When Co2Ir2NiCu3 (space group P2) (periodic 1/1 multilayer) is calculated with PBE, the average nearest-neighbor distance around Co (CN = 12) is 2.598 Å and the average nearest-neighbor distance around Ir (CN = 12) is 2.601 Å.
When RuRhCoNi (space group Pc) (periodic 2/2 multilayer) is calculated with PBEsol, the average nearest-neighbor distance around Co (CN = 12) is 2.550 Å and the average nearest-neighbor distance around Ni (CN = 12) is 2.556 Å.